[transition-state theory on r²SCAN+rVV10 (no better than guessing on published processes)] bare Mo(110) vs. amorphous Si3N4, NH2 and NH densities 4.3 and 4.3 nm⁻², initial uptake of tricarbonyl(cycloheptatriene)molybdenum after the inhibitor pyridine (100 Pa; a layer with a one-molecule gap in each cell wherever it stays), precursor at 10 Pa (remark: this method missed its lab check on sticking probabilities; first steps on ideal surfaces, not a film's selectivity; one patch of a glass that a learned potential made; the slab has a lower form; this approach missed its lab check on selectivity; uptake on Mo(110) is rough): log10 of the uptake selectivity for Mo(110) over Si3N4 (ratio of rates) at 150 °C = -0.4, log10 of the uptake selectivity for Mo(110) over Si3N4 (ratio of rates) at 250 °C = -0.7, log10 of the uptake selectivity for Mo(110) over Si3N4 (ratio of rates) at 350 °C = -0.8